Q: What does DFT (r2SCAN) give for an O atom (bonded to 1 In and 2 Ga; 3.15 Å from the defect) at an O vacancy holding one H (charge -1; as H on metal; the missing O was bonded to 2 Ga and 2 Zn; nearest metals Ga at 1.8 Å, Zn at 2.5 Å, Ga at 2.9 Å, In at 3.3 Å and Zn at 3.5 Å) in a-InGaZnO4 (low density, 5.24 g/cc) (remark: not checked against measurements; a learned potential made the glass; it may ionize in a larger cell; metals trap two of the electrons, and in HSE06 such forms are almost never as stable as charge +1; includes a lasting rearrangement of the glass; without the cell's charged background, about 0.2 eV higher per unit of positive charge; with the core hole its sign may differ)?
A: The O 1s binding energy shift in the initial-state approximation, relative to the O mean in the pristine film is 0.18 eV and the ΔEB(O 1s, initial state) with respect to the same site in the defect-free cell is -0.29 eV.